Computed values

| Formula | System | Theory | Remark | Result |
|---|---|---|---|---|
| Rh(211): C2H4* → 2 CH2* | - | optB88-vdW//rev-vdW-DF2 | not checked against measurements | Δ_rE for separately adsorbed species 0.29 eV |
| amorphous In-Ga-Zn oxide (In:Ga:Zn = 2:2:1) | O atom (bonded to 1 In and 2 Ga; 2.60 Å from the defect) at interstitial H (charge -1; as H on metal; nearest metals Ga at 1.5 Å, Ga at 2.5 Å, In at 2.6 Å, In at 3.0 Å and In at 3.1 Å) | r2SCAN meta-GGA | not checked against measurements; a learned potential made the glass; usually not the lowest form at this charge; includes a lasting rearrangement of the glass; without the cell's charged background, about 0.2 eV higher per unit of positive charge; with the core hole its sign may differ | initial-state chemical shift of the O 1s binding energy from its mean in the defect-free film 0.07 eV; defect-induced initial-state shift in the O 1s binding energy of the same atom -0.47 eV |
| La/Na-substituted SrTiO3 in the perovskite structure (1 Sr-site La and 1 Sr-site Na per 8 f.u.) | lowest arrangement found, stress-free, space group C2 | DD-PBE0 on r²SCAN+rVV10 geometries | not checked against measurements | calculated band gap 3.48 eV |
| gaseous BCl3(thf) | name: trichloro(tetrahydrofuran)boron | binary-encounter-Bethe (BEB) theory on Hartree-Fock orbitals with an ωB97M-V threshold | not checked against measurements | total EI cross section (100 eV) 21.0 Å²; total EI cross section (200 eV) 16.7 Å²; total EI cross section (500 eV) 9.80 Å²; total EI cross section (1000 eV) 5.94 Å² |